tetragonal Sn₃CuRh₄Sr₂ (P4̄m2) / r²SCAN / electrons per atom (filled shells, Sn 5p): 2.8 / band centre from the Fermi level (filled shells, Sn 5p): -3.05 eV
tetragonal Ga₂CuPt₂MnTi₂ (P4̄m2) / r²SCAN / electrons per atom (filled shells, Cu 3d): 9.7 / band centre from the Fermi level (filled shells, Cu 3d): -3.55 eV / electrons per atom (filled shells, Ga 4s): 1.2 / band centre from the Fermi level (filled shells, Ga 4s): -7.83 eV / electrons per atom (filled shells, Ga 4p): 2.8 / band centre from the Fermi level (filled shells, Ga 4p): -3.99 eV
rhombohedral CuKCs₄Sb₂ (R3̄m) / r²SCAN+rVV10 / electrons per atom (filled shells, Cs 5p): 6.0 / band centre from the valence band top (filled shells, Cs 5p): -9.87 eV / electrons per atom (filled shells, K 3p): 6.0 / band centre from the valence band top (filled shells, K 3p): -16.26 eV / electrons per atom (filled shells, Cu 3d): 9.8 / band centre from the valence band top (filled shells, Cu 3d): -1.96 eV
monoclinic Ga₁₁AuBa (C2/m) / r²SCAN / electrons per atom (filled shells, Ga 4p): 2.0 / band centre from the Fermi level (filled shells, Ga 4p): -4.08 eV